Computed values

| Crystal | Symmetry | Method | Remark | Mixing energy relative to ScZrRuIr and ScHfRuIr in the F-43m structure [meV/atom] |
|---|---|---|---|---|
| orthorhombic Sc3HfZr2Ru3Ir3 | Imm2 | DFT-LDA | doubtful: it includes the strain energy of another functional's geometry | 0.466 |